First-principles data

## ordered AlTa0.5Nb0.5O4 (Imm2)
PBEsol0+SOC results
V/N: 10.1 Å³ per atom

## Ba2MgS2Cl2 (I4/mmm)
WC results
hole eff. mass (directional harmonic avg.): 0.788 mₑ

## Zn3Pt6CoNi2 (C2/m)
PBEsol+SOC results
remark: doubtful
net spin moment: 0.29 Bohr magnetons per atom

## YNi2GeSb (Fmm2)
LDA results
V/N: 16.7 Å³ per atom

## As2SSe2 (R-3m)
rVV10 results
V/N: 23.1 Å³ per atom

## YScAlN3 (P3m1), uniaxial ε_[1-100] = +2.4%, ε⊥ = 0
HSE06 results
theoretical E_gap: 1.36 eV

## Hf2SnSiO8 (I-4m2)
r²SCAN results
remark: doubtful: the cell and its end members may not have kept one structure
ΔH_mix relative to HfSiO4 (I41/amd) and HfSnO4 (I41/amd): 35.45 meV atom⁻¹

## CuAgGa2Br8 (C2), external pressure of 3 GPa
PBEsol results
remark: without LO-TO splitting
highest-frequency Γ mode without LO–TO splitting: 280 cm-1

## PbCaO2 (Pnma), at 8 GPa
vdW-DF3-opt2 results
V/N: 15.3 Å³ per atom

## Zr2N (I4_1/amd), biaxial ε∥ = +1.5%, (001) plane
HSEsol results
theoretical E_gap: 0.00 eV

## SnB2TiO6 (R-3)
HSE06 results
lattice constant a: 4.883 angstrom
unit-cell parameter c: 16.24 angstrom
theoretical density: 4.220 g/cc
mean nearest-neighbour distance: 1.546 angstrom

## ScLiSSe (R3m)
PET-MAD-S 1.6 (machine-learned potential) results
heat of formation: -1.90 eV atom⁻¹